gas-phase dissociative ionization e⁻ + BMe2(dmae) → BMe2⁺ + dmae + 2 e⁻, dmae: 2-dimethylaminoethoxo by B2GP-PLYP-D3(BJ)//ωB97X-D3(BJ) (remark: not checked against measurements) => thermochemical threshold energy at 0 K 11.94 eV
polar orthorhombic (Pca21) HfO2 with N on 3.12% of the anion sites and compensating vacancies on 1.56% of the O sites, clamped to the polar phase's (111) plane at 0% biaxial strain, in its own lowest orientation, Hf32O61N2 cell by HSE06 on r²SCAN+rVV10 geometries (remark: not checked against measurements) => theoretical band gap (counting any defect levels) 4.79 eV
α-cristobalite SiO2(101) slab bearing 4.9 single silanols (≡Si-OH) per square nanometer of surface, band of the Hf-O stretch of OH bonded to Hf (mixed with the bend of OH bonded to Hf; the lower in wavenumber of 2 such; one mode per cell) at the reacting site before the step Hf-O-H* + SiMe3(NMe2) → Hf-O-SiMe3* + HNMe2 (earlier: HfCl4 binds at O-H and loses Cl as HCl, then H2O replaces the grafted group's Cl with OH, releasing HCl (three times)), 1.6 nm² cell by r²SCAN+rVV10 (remark: not checked against measurements; less sure, as it couples to atoms that were held) => infrared intensity (per cell, field normal to the surface) 0.3 km/mol
Ti-terminated TiN(111) slab, bare, etch step ClF3(g) → Cl (on 3 Ti) + 3 F (each on 3 Ti) (ClF3 breaking its Cl-F bond), 0.93 nm² cell by r²SCAN+rVV10 (remark: its electronic state is in doubt; r2SCAN+rVV10's magnetism here may be an artefact) => zero-point correction to the reaction energy (from the separated reactants to the product) 0.02 eV
Ru(0001), with a quarter layer of O in hcp hollows (2×2), band of the antisymmetric C-H stretch of CH3 bonded to Ru (2 modes per cell) at the reacting site after the step InMe3 → InMe2* + Me*, 1.0 nm² cell by PBEsol (remark: another conformer than in r2SCAN+rVV10; the product may have lower forms) => mean length of the stretching bonds 1.108 Å
vacancy-compensated Gd-doped Pca2₁ Hf0.5Zr0.5O2, Gd on 12.5% of cation sites and vacancies on 3.12% of O sites, clamped to the polar phase's (001) plane at +2% biaxial strain, in its own lowest orientation, one quasi-random Hf14Zr14Gd4O62 cell by r²SCAN+rVV10 (remark: not checked against measurements) => energy relative to the polar Pca21 film -16.4 meV per formula unit
the reaction Si2H6* → SiH3SiH2* + H* on Si-terminated tetragonal WSi2(112) precovered with 6.4 Br per nm², 1.24 nm² cell by rev-vdW-DF2 (remark: this method missed its lab check on clean surfaces' barriers; the layer has a lower arrangement that the search missed; the saddle has no imaginary mode on a rigid slab; the surface itself rearranges; the saddle is mainly another motion than the bond's breaking) => energy of the transition state relative to the gas-phase reactant 0.71 eV, energy of the transition state less that on the clean surface, both relative to the gas 0.82 eV
O interstitial near the o-HfO2(100)/a-SiO2 interface, 0.5 Å into the amorphous SiO2 from interface 1, bonded to 1 Hf + 1 O at charge +1, bonded to 1 Hf + 1 Si at charge -2 by r2SCAN (remark: one site in one model; the same calculation in HSE06 missed its lab check) => effective correlation energy U (charge 0) 0.19 eV, effective correlation energy U (charge -1) -0.65 eV